r²SCAN+D3(BJ) run on ordered WTe0.25S1.75 [Pm, monoclinic] finished: density of states within about 0.4 eV of the Fermi level = 0.226 states/eV per atom, energy of mixing from WTe2 and WS2 in the Pmn21 structure = -6.232 meV/atom
HSE03 run on InAu [P63/mmc, hexagonal], In-site Pb, 1/16 substitution finished: density of states within about 0.4 eV of the Fermi level = 0.345 states/eV per atom
DFT-LDA run on Fe3CoPd2Ni6 [Pm], Cu substituting for Fe (next to 9 Ni and 3 Pd), 1 in 6 finished: density of states within about 0.4 eV of the Fermi level = 0.919 states/eV per atom, spin polarisation near the Fermi level = -50.84 %, net spin moment of the cell = 25.77 μB, largest spin moment on one atom = 2.908 μB
HSE06 hybrid DFT run on MnY6As2 [P31m, trigonal], As-site P, 1/6 substitution finished: density of states within about 0.4 eV of the Fermi level = 0.380 states/eV per atom, spin polarisation near the Fermi level = -7.50 %, net spin moment of the cell = 4.255 μB, largest spin moment on one atom = 3.934 μB
DFT (PBEsol) run on 4H hexagonal metallic silver, substitutional Nb impurity (site 1 of 2), 1/36 substitution finished: density of states within about 0.4 eV of the Fermi level = 0.373 states/eV per atom
DFT (PBEsol) run on Sn6Ni4Ca [I-42m, tetragonal] finished: density of states within about 0.4 eV of the Fermi level = 0.537 states/eV per atom, shear modulus (Hill average) = 27.54 GPa, Young's modulus (Hill average) = 75.21 GPa, elastic constant C11 = 144.0 GPa, elastic constant C12 = 63.05 GPa, elastic constant C13 = 67.05 GPa
r2SCAN meta-GGA run on LaTe2S, neutral La monovacancy in a sheet, simulation box of 32 atoms finished: density of states within about 0.4 eV of the Fermi level = 0.319 states/eV per atom
r2SCAN meta-GGA run on L12 AgPt3, Pt-site Li, x_Li = 16.7% finished: density of states within about 0.4 eV of the Fermi level = 0.581 states/eV per atom
r2SCAN meta-GGA run on B19 PdTi, Pd-site Cu, 1/16 substitution finished: density of states within about 0.4 eV of the Fermi level = 1.066 states/eV per atom
AM05 run on Fe5Pt4Ni7 [Pmmm] finished: density of states within about 0.4 eV of the Fermi level = 0.946 states/eV per atom, spin polarisation near the Fermi level = -53.36 %, largest spin moment on one atom = 3.000 μB
r²SCAN+D3(BJ) run on Sn4InPd3Sr2 [P-4m2, tetragonal], neutral Sn monovacancy (site 1 of 3), simulation box of 30 atoms finished: density of states within about 0.4 eV of the Fermi level = 0.451 states/eV per atom
r²SCAN+SOC run on PtMg2 [I4/mcm, tetragonal] finished: density of states within about 0.4 eV of the Fermi level = 0.291 states/eV per atom
HISS run on Mn5Si3-type pentatitanium trisilicide, Ti-site vanadium (8-fold site), 1/30 substitution finished: density of states within about 0.4 eV of the Fermi level = 0.370 states/eV per atom
vdW-DF-cx run on SnPd2Ca [P63/mmc, hexagonal], Sn-site Pb, 1/8 substitution finished: density of states within about 0.4 eV of the Fermi level = 0.509 states/eV per atom
r2SCAN meta-GGA run on Sn2NiAuPd [P3m1, trigonal] finished: density of states within about 0.4 eV of the Fermi level = 0.351 states/eV per atom
DFT-LDA run on PtRh2YB [P2/m, monoclinic], Y-site Hf, 1/6 substitution finished: density of states within about 0.4 eV of the Fermi level = 0.330 states/eV per atom
r²SCAN+SOC run on L12 InPt3 [Pm-3m, cubic], In-site Ti, 1/8 substitution finished: density of states within about 0.4 eV of the Fermi level = 0.608 states/eV per atom
DFT (PBEsol) run on NiCo4Ti [F-43m, cubic] finished: density of states within about 0.4 eV of the Fermi level = 1.363 states/eV per atom, spin polarisation near the Fermi level = -60.57 %, largest spin moment on one atom = 1.356 μB
DFT (PBEsol) run on damiaoite (In2Pt), In-site Ru, 1/16 substitution finished: density of states within about 0.4 eV of the Fermi level = 0.418 states/eV per atom
r2SCAN meta-GGA run on HgRbCsF6 [P3m1, trigonal], neutral interstitial Cs, simulation box of 27 atoms finished: density of states within about 0.4 eV of the Fermi level = 0.564 states/eV per atom
r²SCAN+SOC run on Zr5HfN3 [Cmmm, orthorhombic], neutral Zr monovacancy (site 4 of 4), simulation box of 36 atoms finished: density of states within about 0.4 eV of the Fermi level = 0.537 states/eV per atom
BEEF-vdW run on Co3Si [P63/mmc, hexagonal], Co-site Sb, 1/18 substitution finished: density of states within about 0.4 eV of the Fermi level = 1.319 states/eV per atom
DFT (PBEsol) run on Co8RhTa3 [P2/m, monoclinic], Ta-site Sc (next to 12 Co), 1/6 substitution finished: density of states within about 0.4 eV of the Fermi level = 1.179 states/eV per atom
r2SCAN meta-GGA run on TaIrCo6 [P4/mmm], In substituting for Ir, 1 in 4 finished: density of states within about 0.4 eV of the Fermi level = 0.860 states/eV per atom, spin polarisation near the Fermi level = -54.35 %, net spin moment of the cell = 32.57 μB, largest spin moment on one atom = 1.769 μB